Q: What does HSE06 give for Sr2InO3Cl (P-42_1m)?
A: The theoretical direct band gap is 3.66 eV and the theoretical E_gap with SO coupling is 3.66 eV.

Q: What does HSE06+D3 give for Ba2Sr2Cu2MgScO5TeSeF (P4/nmm)?
A: The theoretical direct band gap is 2.50 eV, the theoretical E_gap with SO coupling is 2.33 eV, the crystallographic density D_x is 5.93 g/cm³ and the formation energy with respect to competing phases is 67 meV atom⁻¹.

Q: What does HSE06 give for PbNbF7 (Pa-3)?
A: The theoretical direct band gap is 6.19 eV.

Task: estimate the HSE06 result for BaBi2O4 (C2/m).
Answer: theoretical direct band gap 3.74 eV

Q: What does r2SCAN+U give for Mn2GeO6 (P42/mnm)?
A: The theoretical direct band gap is 1.09 eV.

Task: estimate the HSE06 result for Mg6Zn5Ga2Sb2O18F2 (I-4).
Answer: theoretical direct band gap 3.70 eV

Task: estimate the HSE06 result for AgHfF7 (P21).
Answer: theoretical direct band gap 2.74 eV and theoretical E_gap with SO coupling 2.71 eV

Q: What does HSE06 give for NaScSe2 (R-3m)?
A: The theoretical direct band gap is 3.05 eV, the theoretical E_gap with SO coupling is 2.05 eV, the crystallographic density D_x is 4.08 g/cm³ and the formation energy with respect to competing phases is -131 meV atom⁻¹.

Q: What does r2SCANh give for Sr3Ge2Sb4 (Cc)?
A: The theoretical direct band gap is 0.94 eV, the crystallographic density D_x is 5.00 g/cm³ and the formation energy with respect to competing phases is 34 meV atom⁻¹.

Measurements on TaO2F (Pm-3m) find an optical gap of 4.1 eV (powder, diffuse reflectance).
Q: What does HSE06 give for TaO2F (P-6m2)?
A: The theoretical direct band gap is 4.93 eV.

Q: What does HSE06 give for HgInPSe (R3m)?
A: The theoretical direct band gap is 0.64 eV and the theoretical E_gap with SO coupling is 0.54 eV.

Q: What does HSE06 give for Na8SrZnW2N8 (C2)?
A: The theoretical direct band gap is 2.70 eV, the theoretical E_gap with SO coupling is 2.70 eV, the crystallographic density D_x is 4.47 g/cm³ and the formation energy with respect to competing phases is 26 meV atom⁻¹.

In experiments on Al0.5In0.5N (alloy, wurtzite, P63mc), the optical gap is 2.56 eV (film, sputtered on sapphire, degenerate n-type 10^20-10^21 cm-3, Burstein-Moss shifted).
Q: What does HSE06 give for InAlN2 (I-42d)?
A: The theoretical direct band gap is 2.57 eV and the theoretical E_gap with SO coupling is 2.57 eV.

Q: What does HSE06 give for Hg3(HF)2(OH)3F3 (P2_1)?
A: The theoretical direct band gap is 3.28 eV and the theoretical E_gap with SO coupling is 3.21 eV.

Q: What does HSE06 give for SrNiO2 (P2_12_12_1)?
A: The theoretical direct band gap is 3.91 eV and the theoretical E_gap with SO coupling is 3.80 eV.

Q: What does HSE06 give for Ca2TiO4 (Fd-3m)?
A: The theoretical direct band gap is 5.85 eV.